Simulation summary

crystal  system  method  remark  ¹¹⁵In C_Q [MHz]  EFG asymmetry parameter η
amorphous In2O3  In atom (bonded to 5 O and 1 H; to 6 O without the defect; 2.13 Å from the defect) at an O vacancy holding two H (charge +2; as one H on metal and a hydroxyl; the missing O was bonded to 4 In; nearest metals In at 2.0 Å, In at 2.3 Å, In at 2.4 Å, In at 2.9 Å and In at 4.0 Å)  r²SCAN  such values missed their lab check, which had only other elements; a learned potential made the glass  -231  0.71